Simulation summary

Formula	Symmetry	System	Theory	Remark	Result
an isolated pair of neutral Mn and Ni atoms	-	lowest electronic state found	scalar-relativistic r2SCAN	-	energy of the highest occupied orbital at an internuclear distance of 2 Å -3.25 eV
silanol-terminated alpha-quartz SiO₂ (0001) surface, 9.7 OH nm⁻², all geminal	-	etch step (*O)2Si(OH)2 + HF(g) + HF(g) → (*O)2SiF(OH) + HF(g) + H2O(g) (HF replacing OH, with a second HF as the proton's relay), 1.44 nm² surface cell	RPBE//r2SCAN+rVV10	not checked against measurements	pre-reaction coadsorption energy of both molecules, negative when bound -0.37 eV; net reaction energy including product desorption, relative to the separated reactants -0.20 eV; reaction energy from the separated reactants to the adsorbed products, before desorption -0.90 eV; ΔE_des for both gaseous products 0.69 eV
clean (111) surface of platinum	-	reaction MoOCl4 → MoOCl3* + Cl*, surface cell area 1.07 nm², p = 10 Pa	transition-state theory on optB88-vdW//r2SCAN+rVV10	r2SCAN+rVV10 missed its lab check on sticking probabilities; an upper limit; its electronic state is in doubt; no saddle was found	base-10 logarithm of the per-site net rate in s⁻¹ at 150 °C, assuming no competing reactions 4.2; base-10 logarithm of the per-site net rate in s⁻¹ at 250 °C, assuming no competing reactions 4.2; base-10 logarithm of the per-site net rate in s⁻¹ at 350 °C, assuming no competing reactions 2.8; base-10 logarithm of the per-site net rate in s⁻¹ at 450 °C, assuming no competing reactions 0.6
low-density a-InGaZnO₄ model with ρ = 5.53 g·cm⁻³	-	O atom (bonded to 3 In and 1 Zn; 2.69 Å from the defect) at an O vacancy (charge 0; the missing O was bonded to 3 In and 1 Ga; nearest metals In at 1.7 Å, Ga at 1.8 Å, In at 2.4 Å, In at 2.6 Å and Zn at 3.3 Å)	LAK on r2SCAN geometries	such values missed their lab check; a learned potential made the glass; the sign means little, as η is near 1	nuclear quadrupole coupling constant C_Q of ¹⁷O -2.33 MHz
CH₃CHNCH₃/IrSi(011), Si-terminated, axes b < a < c	-	-	detailed balance with unit sticking on r2SCAN+rVV10//rev-vdW-DF2	the same calculation in rev-vdW-DF2 missed its lab check on binding energies	log10(kd/s⁻¹) for desorption at 200 °C -2.8; log10(kd/s⁻¹) for desorption at 300 °C 0.6; log10(kd/s⁻¹) for desorption at 400 °C 3.0
bare Mo(110) compared with AlN(0001) terminated on its top Al atoms by NH₂ (three sites in four) and NH₃ (one site in four)	-	initial uptake of tricarbonyl(cycloheptatriene)molybdenum with no inhibitor, P_prec = 10 Pa	transition-state theory on rev-vdW-DF2//r2SCAN+rVV10 (no better than guessing on published processes)	this method missed its lab check on sticking probabilities; first steps on ideal surfaces, not a film's selectivity; this approach missed its lab check on selectivity; uptake on Mo(110) may be too high	log10 of the ratio of the uptake rate on Mo(110) to that on AlN at 150 °C 20.1; log10 of the ratio of the uptake rate on Mo(110) to that on AlN at 250 °C 17.2; log10 of the ratio of the uptake rate on Mo(110) to that on AlN at 350 °C 15.2
gas-phase reaction Al(CH3CH(CH2)CH3)2I → Al(CH3CH(CH2)CH3)(CH3)I + CH3CHCH2	-	-	r2SCAN-D4//PBE0-D3(BJ)	the same calculation in ωB97M-V missed its lab check on main-group barriers	Eyring activation enthalpy at 298 K (single step) 126.6 kJ/mol
the gas-phase dissociative electron attachment e⁻ + Ir(CNMe) → Ir + CNMe⁻ (as loosely held pieces)	-	CNMe: methyl isocyanide	CCSD(T)//ωB97X-D3(BJ)	not checked against measurements; some of this molecule's thresholds have a large triples correction	0 K thermochemical threshold energy 2.92 eV
GaF₃(01-12) surface at a six-coordinate site	-	reaction Ga* + 3 F* + Al(CH3)3(g) → Ga vacancy + GaF2(CH3)(g) + AlF(CH3)2(g) at a top Ga atom (originally bonded to 6 F), 2.01 nm² surface cell	r2SCAN+rVV10	this method missed its lab check on which materials etch	overall energy of reaction per atom etched 3.05 eV
Si-terminated fluorite CoSi2(111) / C54 TiSi2(001) junction	-	stacking order from bottom to top, 7:4 coincidence of surface cells, maximum strain 2.3%, 10° twist between close-packed rows of successive crystals, axes chosen so that a < b < c	RPBE	the same calculation in r2SCAN missed its lab check; an idealized interface	work of adhesion Wad of the CoSi₂ (lower)/TiSi₂ (upper) interface 1.97 J/m^2
gaseous Fe(EtCp)2	-	-	ωB97M-V//PBE0-D3(BJ)	-	ground-state spin multiplicity 1
additional sodium atom in the amorphous Ti₃₇Al₂₇C₃₆ matrix	-	atom relaxed after insertion at the largest voids, unweighted mean over sites	PBEsol on r2SCAN geometries	not checked against measurements; a learned potential made the glass; the glass settled further at some sites	solution energy referenced to bulk Na 1.84 eV
CH₃CNHC adsorbed on the Ru(0001) surface	-	-	r2SCAN+rVV10//rev-vdW-DF2	the same calculation in rev-vdW-DF2 missed its lab check	E_form (ref. CH₄(g), NH₃(g), H₂(g)) 3.17 eV
Mo(110) with one threefold-site O atom per two top-layer Mo atoms (2×1 periodicity)	-	Ti atom (bonded to 4 Cl, and to 2 O of the surface) of intact adsorbed TiCl4, surface coverage 0.89 nm⁻²	r2SCAN on r2SCAN+rVV10 geometries	partly dissociated, with a bond stretched by over 18%; at best metastable, as a reacted form is lower	Bader charge on Ti in the ground state 2.06 e; QTAIM charge of Ti in the presence of the core hole, including the hole's charge 1.68 e; core-hole-induced increase in the adsorbate's Bader electron count (overestimates CT) 1.23
boron phosphide (BP)	F-43m, cubic	30° Shockley partial, Burgers vector 1/6⟨112⟩, line along ⟨110⟩, glide plane (111), core structure: glide set, with its core atoms paired along the line, dipole array with cores 15 Å apart	DFT (r2SCAN)	not checked against measurements	smallest B-P bond distance at the P core of the dislocation 1.90 Å; maximum B–P bond length at the P core 2.08 Å; P-P bond length at the P core 2.35 Å
Al3Nb	I4/mmm	interstitial O, D022 structure	DFT (PBEsol)	not checked against measurements	defect formation energy relative to the lowest-energy O site at the Al-rich limit where a native defect becomes spontaneous 1.84 eV; defect formation energy relative to the lowest-energy O site at the Nb-rich limit where a native defect becomes spontaneous 0.00 eV; formation energy above that of the most favorable O site, for chemical potentials at the middle of their allowed range 0.30 eV
reaction Ir(CH3C(O)CHC(CH2)O)(acac)2* → Ir(acac)2* + CH3C(O)CHC(CH2)O* on Al/Ir-terminated IrAl(110)	-	acac: acetylacetonate	RPBE//rev-vdW-DF2	the barrier may be far too high, as the path may not begin at the reactant's lowest pose; only an estimate, as no saddle converged; the top lies below the separated reactants or products	activation energy from the adsorbed reactant -0.93 eV
hydroxylated monoclinic ZrO2(-111), with 4.5 bridging OH per nm²	-	reaction butanal → C4H7O* + H* (as an enolate), 1.33 nm² cell, gas at 10 Pa	transition-state theory on r2SCAN+rVV10	this method missed its lab check on sticking probabilities; a by-product's leaving isn't counted; includes a rearrangement of the surface; the product can fall back, so it assumes a further step that takes 1 s; with estimated vibrations	base-10 logarithm of the per-site net rate in s⁻¹ at 150 °C, assuming no competing reactions -5.2; base-10 logarithm of the per-site net rate in s⁻¹ at 250 °C, assuming no competing reactions -6.8; base-10 logarithm of the per-site net rate in s⁻¹ at 350 °C, assuming no competing reactions -8.1; base-10 logarithm of the per-site net rate in s⁻¹ at 450 °C, assuming no competing reactions -9.0
bare Al(111)	-	Si atom (bonded to N and 3 C) of intact adsorbed SiMe3(NMe2), coverage 0.91 per nm²	PBEsol ΔSCF on r2SCAN+rVV10 geometries	not checked against measurements; the hole is probably overscreened in this small cell	core-level Si 2p3/2 binding-energy shift (relative to Si bonded to N and 3 C in gaseous SiMe3(NMe2), after adding the adsorbate-free surface's work function) 0.08 eV
a-Si₃N₄ with an areal density of 4.3 per nm² for NH₂ and 4.3 per nm² for NH	-	reaction Ru(dmbd)(CO)3 → RuC9H10O3(NH2)* (in which the surface's Si-N bond parts, with what it took from the surface in brackets; Ru(dmbd)(CO)3 = tricarbonyl(2,3-dimethylbutadiene)ruthenium) at a full inhibitor layer of acetic acid (bound by AcOH + NH2* → C2H3O2* + NH3; 4.3 per nm²), less one molecule per cell,, surface cell area 1.16 nm², p = 10 Pa	transition-state theory on ωB97M-V//r2SCAN+rVV10	not checked against measurements; an unconfirmed saddle; its edge-sharing tetrahedra may be unusually reactive; one patch of a glass that a learned potential made; the slab has a lower form; with estimated vibrations	Arrhenius activation energy referenced to the adsorbed state at 250 °C 1.77 eV; common logarithm of the forward reaction rate coefficient (per second, from the adsorbed state) at 250 °C -5.6; log10(k_−1/s⁻¹) for the reverse step at 250 °C -1.8; log10 of the probability of reaction per gas-surface collision at 250 °C -17.2
nickel disilicide (NiSi₂)	Fm-3m, cubic	free-standing 2.87 nm thick (100) film, 21 atomic layers, Si-terminated on both sides, T = 300 K, transport along [001]	RPBE on rescaled r2SCAN geometries	not checked against measurements	width-normalized ballistic conductance at ΔEF = -0.2 eV 20.1 G₀/nm; width-normalized ballistic conductance at ΔEF = -0.1 eV 20.5 G₀/nm; width-normalized ballistic conductance at ΔEF = +0.1 eV 23.9 G₀/nm; width-normalized ballistic conductance at ΔEF = +0.2 eV 23.8 G₀/nm
gas-phase DEA channel Ga(OAc)₂ + e⁻ → Ga(OAc) + OAc⁻	-	-	B2GP-PLYP-D3(BJ)//ωB97X-D3(BJ)	not checked against measurements	0 K thermochemical threshold energy -0.82 eV
pentamolybdenum trisilicide (Mo₅Si₃)	I4/mcm, tetragonal	randomly placed Mo atoms on Si sites, Si-site fraction 17%, overall site fraction 6.2/100	DFT (PBEsol)	-	root-mean-square displacement of atoms from their ideal lattice positions 0.10 Å; largest principal strain against the perfect crystal at equal volume (in any cell, uncertain by up to 2 points) 0.3 %
bare NiAl(110)	-	Hf atom (bonded to 3 N and 5 C) of intact adsorbed HfCp(NMe2)3, coverage 1.08 per nm²	PBEsol ΔSCF on r2SCAN+rVV10 geometries	not checked against measurements; the hole is probably overscreened in this small cell; a charge-transfer final state, so the main line may lie higher; less sure for a transition metal in a compound	core-level Hf 4f7/2 binding-energy shift (relative to Hf bonded to 3 N and 5 C in gaseous HfCp(NMe2)3, after adding the adsorbate-free surface's work function) 0.67 eV